Simulation summary

| compound | space group | case | theory | remark | result |
|---|---|---|---|---|---|
| amorphous In2O3 | - | O atom (bonded to 4 In at 2.14 to 2.25 Å), defect-free, quenched sample 3 | LAK on r2SCAN geometries | such values missed their lab check; a learned potential made the glass | ¹⁷O C_Q 1.79 MHz |
| the reaction Ni(Me-amd)2* + H* → Ni(Me-amd)* + HMe-amd* on Si-terminated NiSi2(111) | - | HMe-amd: N,N'-dimethylacetamidine, Me-amd: N,N'-dimethylacetamidinate | harmonic transition-state theory on rev-vdW-DF2 | this method missed its lab check on barriers; the saddle is only one stage's, and another may be higher; DFT didn't follow the whole path | log10 k_fwd (s⁻¹ per site, unit coverages) at 200 °C -0.1; log10 k_fwd (s⁻¹ per site, unit coverages) at 300 °C 2.2; log10 k_fwd (s⁻¹ per site, unit coverages) at 400 °C 3.8; log10(k_rev/s⁻¹) at 300 °C, per site at unit coverages -3.5 |
| a regular Si-Si bond with added S near the interface of SiO2 on Si(001) (model 2) | - | 1.9 Å into the Si from interface 1 | HSE06 hybrid DFT | one site in one model; the passivant doesn't stay bonded at the defect; the defect moves or rebonds away from this site; not checked against measurements | binding energy with respect to atomic S (positive = exothermic binding), q = 0 → 0 3.23 eV; BE relative to gas-phase atomic S (EF − EV = 0 in Si, positive = favorable binding) 3.23 eV; E_bind (isolated S atom reference, EF = EV + Eg/2 of Si, > 0 if bound) 3.23 eV; binding energy referenced to a single S atom in vacuum (n-type limit with EF at the Si CBM, positive for exothermic binding) 3.23 eV |
| a-InGaZnO (In:Ga:Zn = 2:2:1) | - | 28 Ga atoms, defect-free, quenched sample 3 | LAK on r2SCAN geometries | such values missed their lab check; a learned potential made the glass | overall mean magnitude of the ⁷¹Ga NMR quadrupolar coupling C_Q 17.1 MHz; average magnitude of C_Q(⁷¹Ga) for the 18 Ga atoms bonded to 4 O 18.0 MHz; average magnitude of C_Q(⁷¹Ga) for the 10 Ga atoms bonded to 5 O 15.6 MHz |
| a-SiBCN (8 at.% H, Si28B24N54C8H10 supercell) | - | reaction B-N + NH3 → B-NH2 + H-N of one molecule with one B-N bond, at one 1.58 Å bond picked as typical, with the attacked B bonded to 3 N, and the leaving N to 3 B and 1 Si at angles of 103°, 106° and 136° to the bond, in the product | r2SCAN+rVV10 | the glass is a bond-switching model; other bonds change too | net atomic charge on the attacked B (Bader) 2.28 e; leaving N Bader charge -1.95 e; Bader charge on the N atom of the molecule -1.76 e; net atomic charge of the transferred H from Bader analysis 0.39 e |
| hydroxylated α-cristobalite SiO2(101) (single silanols, 4.9 OH/nm²) | - | band of the O-H stretch of OH bonded to Hf and Si (one mode per cell) at the reacting site after the step O-H* + Hf(NEtMe)4 → O-Hf(NEtMe)3* + HNEtMe, 1.6 nm² cell | r2SCAN+rVV10 | the product may have lower forms | average length of the stretching bonds 0.966 Å; longitudinal interatomic force constant (Cartesian IFC) of the bond 47.7 eV/Å² |
| isolated neutral O–Sb diatomic system | - | lowest electronic state found, positive if the Sb end is positive | scalar-relativistic r2SCAN | - | permanent dipole moment (PDM) at R = 0.2 Å -1.99 D; permanent dipole moment (PDM) at R = 0.25 Å -2.48 D; permanent dipole moment (PDM) at R = 0.3 Å -2.88 D; permanent dipole moment (PDM) at R = 0.35 Å -3.56 D; permanent dipole moment (PDM) at R = 0.4 Å 1.79 D; permanent dipole moment (PDM) at R = 0.45 Å 1.91 D |
| gaseous Ir(hfac)(CO)2⁺ | - | doublet, cation of: dicarbonyl(hexafluoroacetylacetonato)iridium | ωB97X-D3(BJ) | - | zero-point vibrational energy 2.351 eV |
| gas-phase silylation reaction AlCl3 + Si2H6 → Al(SiH3)Cl2 + SiH3Cl | - | - | PBE0-D3(BJ)//ωB97X-D3(BJ) | not checked against measurements; part of the path wasn't followed, so the barrier may be higher | H(TS) − H(separated reactants) at 298 K on the singlet (S = 0) surface 102.3 kJ mol⁻¹ |
| gaseous GaH2Et | - | name: ethyldihydridogallium | CCSD(T)//ωB97X-D3(BJ) | not checked against measurements | adiabatic ionization potential 8.85 eV; electron affinity (adiabatic) 0.16 eV; VDE (anion) 0.79 eV |
| removal of one chlorine atom from an isolated SiHCl2Br molecule to leave SiHClBr | - | - | PBE0-D3(BJ)//ωB97X-D3(BJ) | not checked against measurements | 0 K bond dissociation energy 4.56 eV |
| monoclinic ZrO2 | P21/c | Ru on Zr's site, net spin 0 μB at charge -2 and 1 μB at charge -3 | DD-r2SCAN | a lower electronic state was found; one charge is never the lowest (negative U); one vibration describes it poorly; from an extrapolated curve; such barriers missed their lab check, and real ones can be far lower | classical electron capture barrier at charge -2 from the configuration coordinate diagram 0.75 eV; activation barrier for capture of an electron at charge -2, Marcus model 0.30 eV |